Calculated properties

Q: What does RPA@PBEsol//r2SCAN+rVV10 give for H2S(ads) on bare monoclinic-phase HfO2(001) (coverage 0.95 per nm², intact) (remark: not checked against measurements; the surface is metastable, as it has a lower form; at best metastable, as a reacted form is lower in r2SCAN+rVV10)?
A: The adsorption energy E_ads (negative = exothermic) is -0.89 eV.

Q: What does PBE0-D3(BJ)/SMD//B3LYP-D4 give for Si–O bond cleavage at Si(OH)2-O in the Si(OH)2O(SiH2O) ring (a cluster model of strained SiO2) by HF in aqueous solution (3 further explicit waters, etchant at 1 mol/L, associative path) (remark: this method missed its lab check)?
A: The complexation free energy at 25 °C (reactant complex minus separated reactants) is 12.4 kJ/mol, the activation free energy from the separated reactants to the first transition state (Si–F bond formation) at 25 °C is 31.1 kJ/mol, the Gibbs free energy change for forming the intermediate adduct from the separated reactants at 25 °C is -19.1 kJ/mol and the G_rel of the product complex (25 °C, reference: infinitely separated reactants) is -101.6 kJ/mol.

Q: What does HSE06 on r2SCAN geometries give for an H atom (neighbours In at 2.18 Å (which has 5 O); nearest O at 2.67 and 2.68 Å; H at 0.884 Å) at an O vacancy holding two H (charge +1; as H2; the missing O was bonded to 2 In, 1 Ga and 1 Zn; nearest metals Zn at 2.2 Å, Ga at 2.3 Å, In at 2.6 Å, In at 2.6 Å and Ga at 3.2 Å) in amorphous InGaZnO4 of low density (4.75 g/cm³) (remark: not checked against measurements; a learned potential made the glass; this form is never the stable one in HSE06)?
A: The ¹H Fermi contact hyperfine coupling is 263 MHz, the smallest-magnitude principal value of the ¹H hyperfine tensor is 257 MHz, the ¹H A-tensor principal value (middle by absolute value) is 260 MHz and the largest-magnitude principal value of the ¹H hyperfine tensor is 272 MHz.

Q: What does ωB97M-V//PBE0-D3(BJ) give for the gas-phase reaction Si(NHEt)(NMe2)3 → Si(NH2)(NMe2)3 + C2H4 (remark: not checked against measurements)?
A: The single-step enthalpy barrier at 298 K is 288.7 kJ/mol, the ΔG^‡ for one step at 298 K, 1 bar is 289 kJ/mol, the ΔG^‡ for one step at 500 K, 1 bar is 289 kJ/mol and the ΔG^‡ for one step at 700 K, 1 bar is 289 kJ/mol.

Q: What does r2SCAN+rVV10 give for GaN, layered hexagonal, buckling suppressed by constraint, Sc dopant on 58.3% of cation sites (stress-free, one quasi-random Sc28Ga20N48 cell)?
A: The effective CN of Sc is 4.8, the mean Sc bond length is 2.141 Å, the effective CN of Ga is 4.3, the mean Ga bond length is 2.033 Å, the effective CN of N is 4.5 and the mean N bond length is 2.094 Å.

Task: estimate the r2SCAN molecular dynamics result for the recoil ejection of Mo from the surface of clean Mo(110) surface after addition of 3.6 H/nm² (kick along the outward normal to the Mo atom, which has 10 Mo-Mo and 1 Mo-H bonds to the surface and lies 1.07 Å below the highest atom, 0.84 nm² cell at 0 K) (remark: this method missed its lab check on differences between elements' cohesive energies; it passes close to another atom).
Answer: energy threshold for recoil-induced ejection (E_thr) 7.86 eV and recoil threshold energy normalised by the frozen-atom removal energy 1.05

Task: estimate the ωB97M-V//ωB97X-D3(BJ) result for gas-phase cleavage of the parent ion WCl2⁺ into the fragment ion WCl⁺ and atomic Cl (remark: not checked against measurements).
Answer: dissociation energy D_0 4.43 eV

Task: estimate the r2SCAN + Landauer transport result for Mn substituting for Si at the Σ11 (113)[1-10] symmetric tilt grain boundary in fluorite CoSi2 (2.13 solute atoms per nm²) (remark: this method missed its lab check on pure metals' clean boundaries; what a magnetic solute adds depends strongly on the functional; may not be converged).
Answer: segregation-induced change in GB specific resistance -0.52 fΩ m², area-normalized resistance 1.47 fΩ m², 1 − T̄ (T̄ = mean electron transmission probability) 54.1 % and Landauer–Büttiker conductance per unit area 0.3686 ×10¹⁵ S/m²